Computed values

Q: What does r2SCAN+U+rVV10 give for trigonal NpNiCl₆ (P-31m)?
A: The m*_DOS (electrons) is 14 m_e, the effective conduction band density of states (300 K) is 1.3e+21 cm⁻³, the separation between the lowest conduction band and the next one of the same spin is 0.19 eV, the m_h is 11 m_e, the hole density-of-states effective mass is 8.1 m_e and the effective density of states at the valence band edge at 300 K is 5.8e+20 cm⁻³.